Computed values

r²SCAN+rVV10 gives an unsupported (011) nanosheet comprising 8 cationic layers of orthorhombic Pca21-HfO₂ (polar axis along c, 3 NH₃ adsorbed on each surface per 37 Å² cell) (remark: not checked against measurements; includes the effect of the field from its faces' net charge; it may have no barrier to the lower form; only metastable) a ΔE above the lowest-energy configuration found for the same film of 3 meV per cation. r²SCAN+rVV10 predicts that a freestanding (110)-oriented film of rocksalt GaN (Fm-3m, 5 cation layers thick) (adsorbate-free) (remark: not checked against measurements; unsure, as the film's gap is nearly or fully closed in r2SCAN+rVV10; it may have no barrier to the lower form; only metastable) has a ΔE above the lowest-energy configuration found for the same film of 600 meV per cation.